DFT results

Formula & Space group & Case & Functional & Result \\
\hline
La$_3$Te$_2$S & P$\bar{3}$m1 & - & DFT (PBEsol) & minimum optical phonon frequency ω$_{min}$ at the Γ point (imaginary modes negative) 79.82 cm-1; ρ$_{ph}$(300 K) in the ab plane 36.87 μΩ-cm; c-axis ρ$_e$-ph at 300 K 30.68 μΩ-cm; electron-phonon interaction constant lambda 0.371; electron mean free path (EMFP) at 300 K 5.413 nm \\
Co2N & Pnnm & +3.6% shear strain between [001] and [100] & r2SCAN meta-GGA & minimum optical phonon frequency ω$_{min}$ at the Γ point (imaginary modes negative) 120.3 cm-1 \\
HgF2 & P3m1 & - & rVV10 & minimum optical phonon frequency ω$_{min}$ at the Γ point (imaginary modes negative) 31.43 cm-1 \\
SrCa2O3 & P-3m1 & at 6 GPa & DFT (PBEsol) & minimum optical phonon frequency ω$_{min}$ at the Γ point (imaginary modes negative) 130.4 cm-1; directionally averaged lattice thermal conductivity κ$_L$ at 300 K 13.15 W/(m·K); κ$_L$ perpendicular to c at 300 K 14.18 W/(m·K); phonon thermal conductivity along the c-axis at 300 K 11.08 W/(m·K); average κ$_L$ at 300 K (isotopically pure) 13.35 W/(m·K) \\